Simulation summary

r2SCAN+rVV10 gives Ca1 Se16 Ti8 (P-3m1, #164) an energy cost of exfoliation per unit area (ΔE_exf) of 23.6 meV Å⁻², an exfoliation energy per atom of 41 meV per atom, a monolayer density of states at the Fermi level of 0.43 per eV per atom, a single-layer work function Φ of 5.27 eV and a net magnetisation M of the isolated layer of 1.38 μB per formula unit.
r2SCAN+rVV10 gives bismuth telluride (R-3m, #166) an energy cost of exfoliation per unit area (ΔE_exf) of 18.8 meV Å⁻², an exfoliation energy per atom of 63 meV per atom and an ionization potential of the 2D sheet of 5.63 eV.
r2SCAN+rVV10 gives C6H4N4O3Zn (P21/c, #14) an energy cost of exfoliation per unit area (ΔE_exf) of 18.4 meV Å⁻², an exfoliation energy per atom of 24 meV per atom, an ionization potential of the 2D sheet of 6.04 eV and a 1L electron affinity of 2.81 eV.
r2SCAN+rVV10 predicts that Br2 O1 Ta1 (C2/m, #12) has an energy cost of exfoliation per unit area (ΔE_exf) of 15.1 meV Å⁻², an exfoliation energy per atom of 50 meV per atom and an ionization potential of the 2D sheet of 5.68 eV.
r2SCAN+rVV10 gives Cl1 H2 Lu1 O2 (Pnma, #62) an energy cost of exfoliation per unit area (ΔE_exf) of 49.6 meV Å⁻², an exfoliation energy per atom of 89 meV per atom, an ionization potential of the 2D sheet of 7.53 eV, a 1L electron affinity of 2.63 eV and a monolayer thickness excluding van der Waals radii of 5.26 Å.
r2SCAN+rVV10 gives Pd1 Se4 Ti1 (P2/m, #10) an energy cost of exfoliation per unit area (ΔE_exf) of 20.6 meV Å⁻², an exfoliation energy per atom of 75 meV per atom, an exfoliation energy relative to a lower-energy bulk stacking of 22.1 meV Å⁻², a monolayer density of states at the Fermi level of 0.24 per eV per atom and a band overlap energy of an isolated layer of 0.26 eV.
r2SCAN+rVV10 predicts that Ca1 Cd1 I1 Sb1 (R-3m, #166) has an energy cost of exfoliation per unit area (ΔE_exf) of 11.2 meV Å⁻², an exfoliation energy per atom of 26 meV per atom, an ionization potential of the 2D sheet of 5.03 eV and a 1L electron affinity of 3.90 eV.
r2SCAN+rVV10 predicts that C9H6N3O7Tb (P-1, #2) (remark: 4f levels left out) has an energy cost of exfoliation per unit area (ΔE_exf) of 43.4 meV Å⁻², an exfoliation energy per atom of 44 meV per atom, an ionization potential of the 2D sheet of 5.64 eV and a 1L electron affinity of 3.13 eV.
r2SCAN+U+rVV10 gives Br5 Fe1 I1 (C2/c, #15) an energy cost of exfoliation per unit area (ΔE_exf) of 11.3 meV Å⁻², an exfoliation energy per atom of 76 meV per atom, a monolayer density of states at the Fermi level of 0.20 per eV per atom, a single-layer work function Φ of 5.93 eV and a net magnetisation M of the isolated layer of 4.83 μB per formula unit.
r2SCAN+rVV10 gives vanadyl phosphate (P4/nmm, #129) an energy cost of exfoliation per unit area (ΔE_exf) of 22.5 meV Å⁻², an exfoliation energy per atom of 61 meV per atom, an ionization potential of the 2D sheet of 8.05 eV and a 1L electron affinity of 6.06 eV.
r2SCAN+rVV10 gives As3 Ge1 Si2 (C2/m, #12) an energy cost of exfoliation per unit area (ΔE_exf) of 16.9 meV Å⁻², an exfoliation energy per atom of 56 meV per atom, an ionization potential of the 2D sheet of 5.65 eV and a 1L electron affinity of 3.64 eV.
r2SCAN+rVV10 gives chromium disulfide (P63/mmc, #194) an energy cost of exfoliation per unit area (ΔE_exf) of 21.1 meV Å⁻², an exfoliation energy per atom of 59 meV per atom, an exfoliation energy relative to a lower-energy bulk stacking of 22.0 meV Å⁻² and an ionization potential of the 2D sheet of 6.35 eV.
r2SCAN+rVV10 predicts that As2 Y3 (P-3m1, #164) has an energy cost of exfoliation per unit area (ΔE_exf) of 113.1 meV Å⁻², an exfoliation energy per atom of 323 meV per atom, a monolayer density of states at the Fermi level of 0.40 per eV per atom, a single-layer work function Φ of 3.40 eV and a net magnetisation M of the isolated layer of 2.08 μB per formula unit.
r2SCAN+rVV10 gives C3H6Br2Cu2N6 (P21/m, #11) an energy cost of exfoliation per unit area (ΔE_exf) of 15.2 meV Å⁻², an exfoliation energy per atom of 24 meV per atom, an ionization potential of the 2D sheet of 4.36 eV, a 1L electron affinity of 1.47 eV and a monolayer thickness excluding van der Waals radii of 7.43 Å.
r2SCAN+rVV10 gives Ag1 Ga1 P2 S6 (C2, #5) an energy cost of exfoliation per unit area (ΔE_exf) of 16.8 meV Å⁻², an exfoliation energy per atom of 53 meV per atom, an ionization potential of the 2D sheet of 6.04 eV and a 1L electron affinity of 4.32 eV.
r2SCAN+rVV10 gives lithium fluorosulfonate (C2/m, #12) an energy cost of exfoliation per unit area (ΔE_exf) of 15.0 meV Å⁻², an exfoliation energy per atom of 39 meV per atom, an ionization potential of the 2D sheet of 8.44 eV, a 1L electron affinity of 1.37 eV and a monolayer thickness excluding van der Waals radii of 5.88 Å.
r2SCAN+rVV10 predicts that Nb2NiS5 (Cmcm) has an energy cost of exfoliation per unit area (ΔE_exf) of 19.8 meV Å⁻², an exfoliation energy per atom of 64 meV per atom, a single-layer work function Φ of 5.69 eV, a monolayer thickness excluding van der Waals radii of 3.95 Å and a monolayer strain on release from the crystal of 0.0 %.
r2SCAN+rVV10 predicts that F8 Ge3 (P21/c, #14) has an energy cost of exfoliation per unit area (ΔE_exf) of 21.8 meV Å⁻², an exfoliation energy per atom of 64 meV per atom, an ionization potential of the 2D sheet of 7.71 eV, a 1L electron affinity of 2.45 eV and a monolayer thickness excluding van der Waals radii of 2.57 Å.
r2SCAN+rVV10 gives O1 Sb1 Se2 Y1 (P4/nmm, #129) an energy cost of exfoliation per unit area (ΔE_exf) of 29.3 meV Å⁻², an exfoliation energy per atom of 46 meV per atom, a single-layer work function Φ of 4.52 eV, a monolayer thickness excluding van der Waals radii of 11.22 Å and a monolayer strain on release from the crystal of -0.2 %.
r2SCAN+rVV10 predicts that Mn1 O1 Se1 (Pnma, #62) has an energy cost of exfoliation per unit area (ΔE_exf) of 22.3 meV Å⁻², an exfoliation energy per atom of 65 meV per atom, an ionization potential of the 2D sheet of 5.59 eV and a 1L electron affinity of 5.34 eV.
r2SCAN+rVV10 predicts that Bi1 S4 Ta1 (C2/m, #12) has an energy cost of exfoliation per unit area (ΔE_exf) of 17.6 meV Å⁻², an exfoliation energy per atom of 72 meV per atom, an exfoliation energy relative to a lower-energy bulk stacking of 18.2 meV Å⁻², a single-layer work function Φ of 5.77 eV and a monolayer thickness excluding van der Waals radii of 2.93 Å.
r2SCAN+rVV10 predicts that F1 Mn1 Se1 (P3m1, #156) has an energy cost of exfoliation per unit area (ΔE_exf) of 17.9 meV Å⁻², an exfoliation energy per atom of 59 meV per atom, an exfoliation energy relative to a lower-energy bulk stacking of 19.6 meV Å⁻² and a monolayer density of states at the Fermi level of 0.33 per eV per atom.
r2SCAN+rVV10 gives LiI·2H2O (P-1, #2) an energy cost of exfoliation per unit area (ΔE_exf) of 25.8 meV Å⁻², an exfoliation energy per atom of 53 meV per atom and a rigid-layer exfoliation energy of 33.4 meV Å⁻².
r2SCAN+rVV10 predicts that Br8 Li1 Pu3 (R-3m, #166) has an energy cost of exfoliation per unit area (ΔE_exf) of 11.4 meV Å⁻², an exfoliation energy per atom of 60 meV per atom, a monolayer density of states at the Fermi level of 0.43 per eV per atom and a single-layer work function Φ of 3.97 eV.
r2SCAN+rVV10 predicts that ScAlSe3 (Ama2) has an energy cost of exfoliation per unit area (ΔE_exf) of 10.3 meV Å⁻², an exfoliation energy per atom of 25 meV per atom, an exfoliation energy relative to a lower-energy bulk stacking of 15.5 meV Å⁻², an ionization potential of the 2D sheet of 6.38 eV and a 1L electron affinity of 4.52 eV.
r2SCAN+rVV10 gives Hf1 Se1 Ta1 (P4/nmm, #129) an energy cost of exfoliation per unit area (ΔE_exf) of 33.5 meV Å⁻², an exfoliation energy per atom of 68 meV per atom, a monolayer density of states at the Fermi level of 0.64 per eV per atom, a single-layer work function Φ of 4.06 eV and a monolayer thickness excluding van der Waals radii of 7.17 Å.
r2SCAN+rVV10 predicts that arsenic telluride (R-3m, #166) has an energy cost of exfoliation per unit area (ΔE_exf) of 22.1 meV Å⁻², an exfoliation energy per atom of 63 meV per atom and an ionization potential of the 2D sheet of 5.00 eV.
r2SCAN+rVV10 gives Mo1 Te6 Ti2 (C2/m, #12) an energy cost of exfoliation per unit area (ΔE_exf) of 20.8 meV Å⁻², an exfoliation energy per atom of 82 meV per atom, an exfoliation energy relative to a lower-energy bulk stacking of 22.0 meV Å⁻², a monolayer density of states at the Fermi level of 0.35 per eV per atom and a single-layer work function Φ of 4.96 eV.
r2SCAN+rVV10 gives F2 O3 Te2 (P-1, #2) an energy cost of exfoliation per unit area (ΔE_exf) of 36.1 meV Å⁻², an exfoliation energy per atom of 81 meV per atom and an ionization potential of the 2D sheet of 7.56 eV.
r2SCAN+rVV10 predicts that palladium dioxide (R-3m, #166) has an energy cost of exfoliation per unit area (ΔE_exf) of 25.8 meV Å⁻², an exfoliation energy per atom of 69 meV per atom, an exfoliation energy relative to a lower-energy bulk stacking of 26.6 meV Å⁻² and an ionization potential of the 2D sheet of 7.93 eV.
r2SCAN+rVV10 gives Ag1 Te6 W6 (C2/m, #12) an energy cost of exfoliation per unit area (ΔE_exf) of 21.8 meV Å⁻², an exfoliation energy per atom of 70 meV per atom, a monolayer density of states at the Fermi level of 0.27 per eV per atom, a single-layer work function Φ of 4.91 eV and a monolayer thickness excluding van der Waals radii of 6.49 Å.
r2SCAN+rVV10 gives germanium telluride (P3m1, #156) an energy cost of exfoliation per unit area (ΔE_exf) of 17.2 meV Å⁻², an exfoliation energy per atom of 116 meV per atom and an exfoliation energy relative to a lower-energy bulk stacking of 20.1 meV Å⁻².